Q: What does r2SCAN+rVV10 give for Bi1 O6 Sb1 Sr1 [P312]?
A: The hole effective mass m_h* harmonically averaged over directions is 3.829 m₀, the G_H is 44.39 GPa, the Hill-averaged Young's modulus is 115.3 GPa, the ω_max(Γ) of the simulation cell is 647.5 1/cm, the E_mix (ref. SrSb2O6 and SrBi2O6, both P-31m) is 3.944 meV/atom and the Voigt-Reuss-Hill Poisson ratio ν_VRH is 0.298.

Task: estimate the DFT-LDA result for a 2D slab of WS2 (tungsten disulphide) [P63/mmc] (2 layers).
Answer: hole effective mass m_h* harmonically averaged over directions 0.893 m₀